Within rev-vdW-DF2, Ni(dmap)2 adsorbed on Ni/Si-terminated NiSi(111) precovered with 2.6 Si per nm² (1.54 nm² cell, dmap: 1-dimethylamino-2-propoxide) is found to have a net QTAIM charge on the adsorbate of -0.10 e, an adsorption-induced work function change of -1.43 eV and an upper end of the adsorbate's harmonic vibrational spectrum of 3073 cm-1.
Within rev-vdW-DF2, H2 adsorbed on Ru(0001) precovered with 0.6 cymene per nm² (1.59 nm² cell, cymene: p-cymene) is found to have a net QTAIM charge on the adsorbate of -0.08 e, an adsorption-induced work function change of -0.08 eV and an upper end of the adsorbate's harmonic vibrational spectrum of 2165 cm-1.